Computed values

Compound, Space group, Method, net spin moment [μB per atom]
Hf2Ti3Co8In3, Pm-3m, r²SCAN, 0.00
TiTa7Fe4Ir6Sn8, P-421m, r²SCAN, 0.00
Au2ZrOSe4, Pm, r2SCAN+rVV10, 0.00
Fe3Al2Ge, P6_3/mmc, r²SCAN, 0.00
NaScGeS4, C2/m, r2SCAN+rVV10, 0.00
NaRu(OH)6, R-3, r2SCAN+rVV10, 0.00
YOsO4, P2_1, HSE, 0.00
h-YFeO3, P6_3cm, r²SCAN, 0.00
MoP2S2, P3m1, r2SCAN+rVV10, 0.00
Th2Se3, P42/nmc, r²SCAN, 0.00
TiW2O6, P-42_1m, r2SCAN+U, 0.00
Cr2SnBi4, P2_1/m, r2SCAN+rVV10, 0.00